DFT results

A surface Ir atom (bonded to 9 Ir, and to S of the adsorbate; 0.1 Å above the adsorbate-free surface's top heavy atom; one of 2 alike) beside reacted SOCl2 (split into OS (on Ir) and 2 × Cl (on Ir)) on bare Ir(111) (coverage 0.98 per nm²) was studied in RPBE ΔSCF on r2SCAN+rVV10 geometries (remark: other products may be lower), where its Fermi-referenced Ir 4f7/2 XPS binding energy calibrated to a single measured peak equals 60.52 eV and its Ir 4f7/2 BE shift from the substrate signal equals -0.29 eV.